Simulation summary

HfPd4In3 [I4/mmm], (100) surface, 4.6 Å film
functional: r2SCAN
⟨dNN⟩: 2.721 Å
slab thickness between the outermost nuclei: 2.928 Å
min. internuclear distance: 2.587 Å

LaNi2Ga [P63/mmc], (10-10) surface, 3.6 Å film
functional: r2SCAN
⟨dNN⟩: 2.410 Å
slab thickness between the outermost nuclei: 3.020 Å
min. internuclear distance: 2.404 Å

(001) TiCoAl surface [Cmcm], 8.0 Å thick film
functional: r2SCAN
⟨dNN⟩: 2.372 Å
slab thickness between the outermost nuclei: 6.166 Å
min. internuclear distance: 2.289 Å

(10-10) CsK₂At₃ surface [P-3m1], 13.5 Å thick film
functional: HSE06
⟨dNN⟩: 3.549 Å
slab thickness between the outermost nuclei: 12.24 Å
min. internuclear distance: 3.376 Å

TiNbVIr [F-43m], (110) surface, 8.7 Å film
functional: r2SCAN
⟨dNN⟩: 2.567 Å
slab thickness between the outermost nuclei: 6.897 Å
min. internuclear distance: 2.471 Å

(010) LaPd₂Sn₂ surface [C2/m], 13.6 Å thick film
functional: r2SCAN
⟨dNN⟩: 2.769 Å
slab thickness between the outermost nuclei: 12.90 Å
min. internuclear distance: 2.600 Å

(001) Hf₂Ni₃Cu₄ surface [C2/m], 18.1 Å thick film
functional: r2SCAN
⟨dNN⟩: 2.485 Å
slab thickness between the outermost nuclei: 16.24 Å
min. internuclear distance: 2.356 Å

ordered InSe₀.₅S₀.₅ [Pmn2₁], 2D sheet, 3-layer
functional: HSE06+D3
⟨dNN⟩: 2.549 Å
thickness excluding van der Waals radii: 22.18 Å
average interlayer spacing: 8.394 Å

Ba3Mg4La [P4/mmm], (110) surface, 8.8 Å film
functional: r2SCAN
⟨dNN⟩: 3.545 Å
slab thickness between the outermost nuclei: 6.358 Å
min. internuclear distance: 3.320 Å

VSnO2 [R-3m], (11-20) surface, 6.1 Å film
functional: r2SCAN
remark: doubtful
⟨dNN⟩: 1.970 Å
slab thickness between the outermost nuclei: 4.957 Å
min. internuclear distance: 1.767 Å

PtTe [P42/mmc], (101) surface, 3.4 Å film
functional: r2SCAN
⟨dNN⟩: 2.489 Å
slab thickness between the outermost nuclei: 1.212 Å
min. internuclear distance: 2.457 Å

Sc2N, (001) film, about 7 Å thick, with Ti for the outermost Sc
functional: PBEsol
⟨dNN⟩: 2.198 Å
thickness excluding van der Waals radii: 4.638 Å
minimum distance d_min from a substitution site to any atom in the rest of the slab: 2.223 Å

(110) Sc₃MoN₄ surface [P2/c], 7.9 Å thick film
functional: r2SCAN
⟨dNN⟩: 2.079 Å
slab thickness between the outermost nuclei: 7.147 Å
min. internuclear distance: 1.993 Å

(11-20) BaSrZnAl surface [R3m], 4.5 Å thick film
functional: r2SCAN
⟨dNN⟩: 2.866 Å
slab thickness between the outermost nuclei: 2.577 Å
min. internuclear distance: 2.494 Å

(110) Ru₄CoAl₅ surface [P4/mmm], 8.3 Å thick film
functional: r2SCAN
⟨dNN⟩: 2.528 Å
slab thickness between the outermost nuclei: 6.311 Å
min. internuclear distance: 2.395 Å

(100) NiGaO₃ surface [R-3], 8.2 Å thick film
functional: PBEsol
⟨dNN⟩: 1.831 Å
slab thickness between the outermost nuclei: 7.966 Å
min. internuclear distance: 1.762 Å